Ta6NiPt (Pm-3) by BEEF-vdW => polycrystalline shear wave velocity 2.472 km/s, Debye temperature from elastic constants 318.9 K